Computed values

| crystal | system | method | transition level above valence band (+2/0) [eV] | transition level above valence band (0/-1) [eV] | transition level above valence band (-1/-2) [eV] |
|---|---|---|---|---|---|
| h-boron nitride | Be$_{B}$–V$_{N}$ center | r²SCAN | -0.47 | 3.83 | 4.97 |